Calculated properties

HISS+SOC gives MgHgZn2Se2S2 (space group Cm, #8) a V/N of 23.2 Å3/atom.
SCAN predicts that Al2TeO6 (space group P-31m) has a calculated smallest direct gap of 2.367 eV.
r²SCAN+rVV10 predicts that Pd2NiIn (space group P4/mmm, #123) has an electronic density of states near the Fermi level (within about 0.2 eV) of 0.691 states/eV per atom, a Fermi velocity averaged over the Fermi surface of 3.402 10⁵ m/s, a spin polarisation near the Fermi level of -68.03 % and a largest local spin magnetic moment μ_spin of 0.627 Bohr magnetons.
r2SCAN gives Ca2AlGaSn2H2 (space group P3m1, #156) a V/N of 20.5 Å3/atom.